Fe2NiAl (F-43m) | DFT-r2SCAN (remark: metallic, and in good metals electrons carry most of the heat) | bulk/shear modulus ratio 1.82 | compressional wave velocity 6.67 km s⁻¹ | shear sound velocity 3.76 km s⁻¹ | Debye velocity 4.18 km s⁻¹ | Debye temperature 550 K | minimum phonon thermal conductivity 1.5 W/m-K